With r2SCAN molecular dynamics, we obtain for one impact of a neutral 50 eV Ar atom on β polymorph of Si3N4 with 6.0 NH2 and 6.0 NH per nm² on its (0001) facet (incident along the normal, aimed at a point 0.1 Å from the highest Si atom, on a line that passes 0.52 Å from H 0.9 Å above the top and 0.98 Å from N at the top, slab at 0 K) (remark: one trajectory, not a mean) a final Ek(remaining atoms) at t = 292 fs of 10.76 eV, a ΔPE at the last time step (292 fs) of 15.81 eV and an E_diss (damping into the surrounding solid, end of the 292 fs run) of 20.84 eV. With harmonic transition-state theory on optB88-vdW//rev-vdW-DF2, we obtain for the reaction BH2OC(CH3)(CHC(CH3)(O))* → acac* + BH2* on Ru(0001) (acac: acetylacetonate) (remark: the same calculation in rev-vdW-DF2 missed its lab check on barriers; a lower, chelated state may have been missed) a log10 k_fwd (s⁻¹) at 200 °C of 2.7, a log10 k_fwd (s⁻¹) at 300 °C of 4.5 and a log10 k_fwd (s⁻¹) at 400 °C of 5.9. With r2SCAN with a full core hole, we obtain for the O atom (of those within 4 Å) whose 1s level changes most at an O vacancy (charge 0) in amorphous oxide of In and Ga in the atomic ratio 2:1 (remark: such values missed their lab check; a learned potential made the glass; some sites may ionize in a larger cell; some sites aren't minima in HSE06; some sites include a lasting rearrangement of the glass) a site-to-site variation (1σ) in the O K-edge XAS centroid energy across 29 sites of 0.29 eV, an E_centroid (O K-edge XAS, 528–548 eV, 1 eV broadening, calibrated to expt. ZnO peak, avg. of the 4 sites bonded to 2 In + 1 Ga) of 538.49 eV, an E_centroid (O K-edge XAS, 528–548 eV, 1 eV broadening, calibrated to expt. ZnO peak, avg. of the 6 sites bonded to 2 In + 2 Ga) of 538.59 eV, an E_centroid (O K-edge XAS, 528–548 eV, 1 eV broadening, calibrated to expt. ZnO peak, avg. of the 8 sites bonded to 3 In + 1 Ga) of 538.35 eV, a 3-site mean of the normalised first moment M1/M0 of the O K-edge XAS for absorbers bonded to 4 In (528–548 eV integration window, 1 eV broadening, calibrated against the measured ZnO peak) of 537.88 eV and an E_centroid (O K-edge XAS, 528–548 eV, 1 eV broadening, calibrated to expt. ZnO peak, avg. of the 5 sites bonded to 1 In + 2 Ga) of 538.70 eV. Calculations on Ni on C's site in C (space group Fd-3m) (charge 0, spin 1, about C3v symmetry, nucleus: C with 4 C at 1.53 to 1.55 Å, 3.85 Å from the atom with the most spin, mean of 3 alike) with r2SCAN on HSE06 geometries yield a N↑ − N↓ in the atom's Voronoi cell of 0.018 electrons. With r²SCAN, we obtain for Te on As's site next to a vacancy of As in zinc-blende GaAs (space group F-43m) (charge +2) (remark: such values missed their lab check; one k-point can split like atoms by about 0.3 eV) an As 3d core-electron binding energy shift ΔCEBE referenced to defect-free bulk (initial-state model, mean of 2 atoms at a distance of 3.4 Å from the defect centre) of 0.32 eV, an As 3d core-electron binding energy shift ΔCEBE referenced to defect-free bulk (initial-state model, mean of 2 atoms at a distance of 3.6 Å from the defect centre) of 0.64 eV, an As 3d core-electron binding energy shift ΔCEBE referenced to defect-free bulk (initial-state model, mean of 2 atoms at a distance of 5.2 Å from the defect centre) of 0.32 eV, an initial-state ΔBE(As 3d) vs. defect-free crystal (single atom at r = 5.3 Å from defect center) of 0.56 eV and an initial-state ΔBE(As 3d) vs. defect-free crystal (single atom at r = 5.7 Å from defect center) of 0.47 eV. With PBEsol on HSE06 geometries, we obtain for La on Hf's site next to W on Hf's site in HfZrO4 (space group Pc) (polar orthorhombic phase, Hf and Zr in alternate (001) planes, charge -2, spin 3/2, about C1 symmetry, nucleus: W with 6 O at 2.07 to 2.19 Å, part of the defect and with the most spin) (remark: transition-metal guests' couplings missed their lab check; the orbital term is left out, and may be large; the isotropic part lacks core polarization) an anisotropic ¹⁸³W hyperfine coupling constant b (A∥ = a + 2b) of -2.96 MHz. Calculations on a chromium dopant on an iridium site (Cr_Ir) in tetragonal iridium oxide (IrO2) (space group P4_2/mnm) with RPBE on r2SCAN geometries (remark: not checked against measurements) yield a Cr impurity formation energy, referenced to bulk Cr and bulk Ir of -3.44 eV. With RPBE on rescaled r2SCAN geometries, we obtain for interstitial Br in MoN (space group Pnma) (another low site, Br takes a site of N and pushes that atom out, Br next to 6 Mo and 9 N, host N displaced off the lattice sites, 0.12 Å from the nearest ideal N site) (remark: not checked against measurements; the small cell strains the interstitial, raising its energy) an energy relative to the most stable r2SCAN site (Br with 6 Mo and 8 N neighbors, host N displaced off the lattice sites) excluding zero-point energy of 0.34 eV.